{"compound": "Ba2CuAl2", "space_group": "R-3m", "method": "MACE-MPA-0 (machine-learned potential)", "remark": "without LO-TO splitting", "top optical phonon [cm⁻¹]": 264}
{"compound": "GeCu2O4", "space_group": "Fddd", "system": "+1% biaxial strain in the (110) plane", "method": "HSE06", "lattice constant a [Å]": 5.568, "lattice constant c [Å]": 10.02, "density [g/cm³]": 5.643, "mean distance to the nearest neighbour [Å]": 1.815, "shortest distance from Cu to its first shell of neighbours [Å]": 1.931, "longest distance from Cu to its first shell of neighbours [Å]": 1.951}
{"compound": "Ti2Ru5Ir", "space_group": "Amm2", "method": "r²SCAN", "density of states within about 0.2 eV of the Fermi level [states/eV per atom]": 1.052}
{"compound": "Sc2BiGaO", "space_group": "P4/mmm", "method": "HSE06", "remark": "doubtful: the cell and its end members may not have kept one structure", "energy of mixing from Sc3GaO and Bi3GaO in the Pm-3m structure [meV/atom]": -3.662}
{"compound": "TiNbV4", "space_group": "F-43m", "method": "r²SCAN", "density of states within about 0.2 eV of the Fermi level [states/eV per atom]": 1.938}
{"compound": "Bi4Te4I3Cl", "space_group": "Cm", "method": "r²SCAN+D3(BJ)", "volume [Å³ per atom]": 37.6}
{"compound": "Rb2HfBr6", "space_group": "I4/m", "method": "r²SCAN", "remark": "without LO-TO splitting", "top optical phonon [cm⁻¹]": 204}
{"compound": "SrPt2Al", "space_group": "R-3m", "method": "r²SCAN", "energy of formation [eV per atom]": -0.98}
{"compound": "rutile VO2", "space_group": "P42/mnm", "method": "r²SCAN+SOC", "density of states within about 0.2 eV of the Fermi level [states/eV per atom]": 0.456, "largest spin moment on one atom [μB]": 1.115, "largest orbital moment on one atom, in size [μB]": 0.022}
{"compound": "Sr4Zn3HgAs4", "space_group": "P1", "method": "MACE-MPA-0 (machine-learned potential)", "lowest optical phonon at the zone centre (negative if imaginary) [cm⁻¹]": 38.46}
{"compound": "GaInB3As5", "space_group": "Cm", "method": "MACE-MPA-0 (machine-learned potential)", "shear modulus (Hill average) [GPa]": 30.49, "Young's modulus (Hill average) [GPa]": 80.80, "highest zone-centre vibration of the computed cell [cm⁻¹]": 425.5, "energy of mixing from GaB4As5 and GaIn4As5 in the Cm structure [meV/atom]": 120.8, "Poisson's ratio (Hill average)": 0.325, "Vickers hardness (empirical estimate) [GPa]": 4.604}
{"compound": "TiCoPtGa", "space_group": "I-4m2", "system": "at 4 GPa", "method": "MACE-MPA-0 (machine-learned potential)", "volume [Å³ per atom]": 13.6}